We ran r²SCAN+SOC on monoclinic GeSiSe3 (C2/m) (remark: The undoped crystal's own electrons and holes change the coefficient by 10 μV/K or more up to 10¹⁸ per cm³ at 900 K, and the second set's often at heavier doping and lower temperature too. Those values hang on the gap, and on giving electrons and holes the same relaxation time. r2SCAN usually makes a gap too narrow. HSE06 gives these bands a gap of 1.55 eV) and found that its undoped carriers of each sign (600 K) is 2.2e+15 per cm³ and its undoped carriers of each sign (900 K) is 1.4e+17 per cm³.
When cubic TiS2 (Fd-3m) is calculated with r²SCAN+SOC (remark: The undoped crystal's own electrons and holes change the coefficient by 10 μV/K or more up to 10¹⁹ per cm³ at 300 K, up to 10²⁰ at 600 K and up to 10²⁰ at 900 K, and the second set's often at heavier doping and lower temperature too. Those values, of which some even have their sign reversed, hang on the gap, and on giving electrons and holes the same relaxation time. r2SCAN usually makes a gap too narrow. HSE06 gives these bands a gap of 0.23 eV), the undoped carriers of each sign (300 K) is 1.3e+19 per cm³, the undoped carriers of each sign (600 K) is 5e+19 per cm³ and the undoped carriers of each sign (900 K) is 1.2e+20 per cm³.
When rhombohedral ordered Hg0.8Zn0.2Te (R3m) is calculated with r²SCAN+SOC (remark: The undoped crystal's own electrons and holes change the coefficient by 10 μV/K or more up to 10¹⁹ per cm³ at 300 K, up to 10¹⁹ at 600 K and up to 10²⁰ at 900 K, and the second set's often at heavier doping and lower temperature too. Those values, of which some even have their sign reversed, hang on the overlap, and on giving electrons and holes the same relaxation time. r2SCAN can close a real gap), the undoped carriers of each sign (300 K) is 1.3e+18 per cm³, the undoped carriers of each sign (600 K) is 4.6e+18 per cm³ and the undoped carriers of each sign (900 K) is 1e+19 per cm³.
We ran HSE06+SOC on anti-Ruddlesden-Popper Ca4Sb2O (I4/mmm) and found that its undoped carriers of each sign (900 K) is 6.8e+15 per cm³.
When monoclinic SnHgAg2SeS3 (Cm) is calculated with r²SCAN+SOC (remark: The undoped crystal's own electrons and holes change the coefficient by 10 μV/K or more up to 10¹⁸ per cm³ at 300 K, up to 10¹⁹ at 600 K and up to 10²⁰ at 900 K, and the second set's often at heavier doping and lower temperature too. Those values, of which some even have their sign reversed, hang on the gap, and on giving electrons and holes the same relaxation time. r2SCAN usually makes a gap too narrow. HSE06 gives these bands a gap of 0.83 eV), the undoped carriers of each sign (300 K) is 5.8e+16 per cm³, the undoped carriers of each sign (600 K) is 1.7e+18 per cm³ and the undoped carriers of each sign (900 K) is 7.4e+18 per cm³.
We ran HSE06+SOC on rock-salt scandium arsenide and found that its undoped carriers of each sign (300 K) is 5.2e+20 per cm³, its undoped carriers of each sign (600 K) is 5.4e+20 per cm³ and its undoped carriers of each sign (900 K) is 5.6e+20 per cm³.
We ran r²SCAN+SOC on β-Bi2Rh (remark: The undoped crystal's own electrons and holes change the coefficient by 10 μV/K or more up to 10²¹ per cm³ at 300 K, up to 10²¹ at 600 K and up to 10²¹ at 900 K, and the second set's often at heavier doping and lower temperature too. Those values hang on the overlap, and on giving electrons and holes the same relaxation time. HSE06 gives these bands no gap) and found that its undoped carriers of each sign (300 K) is 3.2e+20 per cm³, its undoped carriers of each sign (600 K) is 4.3e+20 per cm³ and its undoped carriers of each sign (900 K) is 6e+20 per cm³.
We ran HSE06+SOC on Sc2SnTe4 (C2/m) and found that its undoped carriers of each sign (300 K) is 5.2e+16 per cm³, its undoped carriers of each sign (600 K) is 2.4e+18 per cm³ and its undoped carriers of each sign (900 K) is 1.2e+19 per cm³.
We ran HSE06+SOC on orthorhombic HgCu2GeTe2S2 (Fmm2) and found that its undoped carriers of each sign (300 K) is 2.2e+15 per cm³, its undoped carriers of each sign (600 K) is 3.7e+17 per cm³ and its undoped carriers of each sign (900 K) is 3.2e+18 per cm³.
When rhombohedral AgLi2Ge (R-3m) is calculated with HSE06+SOC, the undoped carriers of each sign (300 K) is 4.3e+21 per cm³, the undoped carriers of each sign (600 K) is 4.3e+21 per cm³ and the undoped carriers of each sign (900 K) is 4.3e+21 per cm³.
When orthorhombic Pd3Sr2P3 (Immm) is calculated with HSE06+SOC, the undoped carriers of each sign (300 K) is 3.7e+21 per cm³, the undoped carriers of each sign (600 K) is 3.7e+21 per cm³ and the undoped carriers of each sign (900 K) is 3.8e+21 per cm³.
We ran HSE06+SOC on orthorhombic ZnSr2AsP (Cmc2_1) and found that its undoped carriers of each sign (900 K) is 5.1e+15 per cm³.